First-principles data

With r2SCAN, we obtain for the Hf_K defect in Ag2 K1 [P63/mmc] (1 of 12 replaced) an electronic density of states near the Fermi level (within about 0.4 eV) of 0.369 states/eV per atom.
With r2SCAN+SOC, we obtain for Au1 Zn1 Zr2 [I4/mmm] an electronic density of states near the Fermi level (within about 0.4 eV) of 0.919 states/eV per atom.
With HSE06, we obtain for the In_Mo defect in Mo1 S2 Te2 Zr1 [P3m1] (1 of 4 replaced) an electronic density of states near the Fermi level (within about 0.4 eV) of 0.344 states/eV per atom.
Calculations on the Sc_Y defect in La1 Ni4 Y2 Zn2 [C2/m] (1 of 8 replaced) with HSE06 yield an electronic density of states near the Fermi level (within about 0.4 eV) of 0.488 states/eV per atom.
Calculations on La8 N1 P3 Te4 [R-3m] with vdW-DF2 yield an electronic density of states near the Fermi level (within about 0.4 eV) of 0.449 states/eV per atom.
With r2SCAN+SOC, we obtain for the neutral H_i defect in Ba1 Ge2 Y1 Zn2 [P63/mmc] (36-site supercell) an electronic density of states near the Fermi level (within about 0.4 eV) of 0.426 states/eV per atom.
Calculations on Pd substituting for Al in Co2AlSi2 [P-3m1] (1 in 6) with HSE06 yield an electronic density of states near the Fermi level (within about 0.4 eV) of 0.288 states/eV per atom.
With LDA, we obtain for the neutral Va_Al defect in Al1 Ga2 N2 P1 [P63mc] (36-site supercell) an electronic density of states near the Fermi level (within about 0.4 eV) of 0.194 states/eV per atom.